Simulation summary

methylated amorphous SiO2 with 2.8 Si-CH3/nm² and 1.4 OH/nm² (model of SiOCH), reaction O-H* + Ru(cymene)(chd) → O-Ru(chd)(cymene·H)* (Ru(cymene)(chd) = (1,3-cyclohexadiene)(p-cymene)ruthenium) at a full inhibitor layer of (dimethylamino)trimethylsilane (bound by SiMe3(NMe2) + H* → SiC3H9* + C2H7N; 0.7 per nm²), surface cell area 1.45 nm², p = 10 Pa | transition-state theory on r²SCAN+rVV10 (remark: not checked against measurements; an unconfirmed saddle; one patch of a glass that a learned potential made; the product can fall back, so it assumes a further step that takes 1 s; the slab may have a lower form; with estimated vibrations) | log10(r_net / s⁻¹) per site at 150 °C, competing reactions neglected: -24.0 | log10(r_net / s⁻¹) per site at 250 °C, competing reactions neglected: -22.6 | log10(r_net / s⁻¹) per site at 350 °C, competing reactions neglected: -21.6
β-Si3N4(0001) surface terminated with 6.0 OH nm⁻² and 6.0 NH nm⁻², reaction O-H* + Hf(OiPr)4 → O-Hf(OiPr)3* + iPrOH (Hf(OiPr)4 = tetraisopropoxohafnium), surface cell area 1.50 nm², p = 10 Pa | transition-state theory on ωB97M-V//r²SCAN+rVV10 (remark: r2SCAN+rVV10 missed its lab check on sticking probabilities; the slab has a lower form) | log10(r_net / s⁻¹) per site at 150 °C, competing reactions neglected: 4.1 | log10(r_net / s⁻¹) per site at 250 °C, competing reactions neglected: 4.1 | log10(r_net / s⁻¹) per site at 350 °C, competing reactions neglected: 4.0 | log10(r_net / s⁻¹) per site at 450 °C, competing reactions neglected: 3.9
amorphous HfO2 surface with an OH density of 6.7 nm⁻², reaction O-H* + Hf(NMe2)4 → O-Hf(NMe2)3* + HNMe2 (Hf(NMe2)4 = tetrakis(dimethylamido)hafnium) at a full inhibitor layer of aniline (bound by aniline + OH* → C6H6N* + H2O; 4.2 per nm²), surface cell area 1.19 nm², p = 10 Pa | transition-state theory on rev-vdW-DF2//r²SCAN+rVV10 (remark: not checked against measurements; a surface atom is drawn up, over an unknown barrier; an unconfirmed saddle; one patch of a glass that a learned potential made; with estimated vibrations) | log10(r_net / s⁻¹) per site at 150 °C, competing reactions neglected: -27.2 | log10(r_net / s⁻¹) per site at 250 °C, competing reactions neglected: -23.0 | log10(r_net / s⁻¹) per site at 350 °C, competing reactions neglected: -20.2
bare TiN(100) slab, reaction Mo(MeCp)(CO)2(NO) → O* + C8H7MoNO2* (Mo(MeCp)(CO)2(NO) = dicarbonyl(methylcyclopentadienyl)(nitrosyl)molybdenum) at a full inhibitor layer of acetic acid (bound by AcOH → C2H3O2* + ½ H2; 5.6 per nm²), surface cell area 1.78 nm², p = 10 Pa | transition-state theory on rev-vdW-DF2//r²SCAN+rVV10 (remark: not checked against measurements; from a constrained structure, not a true saddle; its electronic state is in doubt; the final products' energy is unknown; the top may be a constrained point on the way into the layer; with estimated vibrations) | log10(r_net / s⁻¹) per site at 150 °C, competing reactions neglected: -46.0 | log10(r_net / s⁻¹) per site at 250 °C, competing reactions neglected: -37.9 | log10(r_net / s⁻¹) per site at 350 °C, competing reactions neglected: -32.3
bare molybdenum(110), reaction [C5HF6O2]* + MoO2Cl2 → Cl* + [C5HF6O2]MoO2Cl* at a full inhibitor layer of hexafluoroacetylacetone (enol) (bound by Hhfac → C5HO2F6* + ½ H2; 2.6 per nm²), surface cell area 1.54 nm², p = 10 Pa | transition-state theory on r²SCAN+rVV10 (remark: not checked against measurements; no saddle was found; the product can fall back, so it assumes a further step that takes 1 s; the products lie above the transition state; with estimated vibrations) | log10(r_net / s⁻¹) per site at 250 °C, competing reactions neglected: -18.9 | log10(r_net / s⁻¹) per site at 400 °C, competing reactions neglected: -17.9 | log10(r_net / s⁻¹) per site at 550 °C, competing reactions neglected: -17.2
bare W(110), reaction HfCl4 → HfCl3* + Cl* at a full inhibitor layer of HCOOH (bound by HCOOH → CHO2* + ½ H2; 7.4 per nm²), 1.48 nm² cell, gas at 10 Pa | transition-state theory on r²SCAN+rVV10 (remark: not checked against measurements; the inhibitors move aside, over an unknown barrier; the product can fall back, so it assumes a further step that takes 1 s; with estimated vibrations) | log10(r_net / s⁻¹) per site at 150 °C, competing reactions neglected: -6.4 | log10(r_net / s⁻¹) per site at 250 °C, competing reactions neglected: -5.2 | log10(r_net / s⁻¹) per site at 350 °C, competing reactions neglected: -5.7
bare Ru(0001), reaction HfCl4 → HfCl3* + Cl* at a full inhibitor layer of 1,2,4-triazole (bound by triazole → C2H3N3*; 3.8 per nm²), 1.57 nm² cell, gas at 10 Pa | transition-state theory on r²SCAN+rVV10 (remark: not checked against measurements; an unconfirmed saddle; the inhibitors move aside, over an unknown barrier; the product can fall back, so it assumes a further step that takes 1 s; with estimated vibrations) | log10(r_net / s⁻¹) per site at 150 °C, competing reactions neglected: -3.3 | log10(r_net / s⁻¹) per site at 250 °C, competing reactions neglected: -2.6 | log10(r_net / s⁻¹) per site at 350 °C, competing reactions neglected: -2.1
amorphous Al2O3 with 7.2 OH per nm², reaction O-H* + SiHCl3 → O-SiCl3* + H2, 1.11 nm² cell, gas at 10 Pa | transition-state theory on optB88-vdW//r²SCAN+rVV10 (remark: r2SCAN+rVV10 missed its lab check on sticking probabilities; a higher saddle may lie on the way; includes a surface proton's move; one patch of a glass that a learned potential made; other bonds change too; the slab has a lower form; with estimated vibrations) | log10(r_net / s⁻¹) per site at 150 °C, competing reactions neglected: 3.1 | log10(r_net / s⁻¹) per site at 250 °C, competing reactions neglected: 2.4 | log10(r_net / s⁻¹) per site at 350 °C, competing reactions neglected: 2.0 | log10(r_net / s⁻¹) per site at 450 °C, competing reactions neglected: 1.6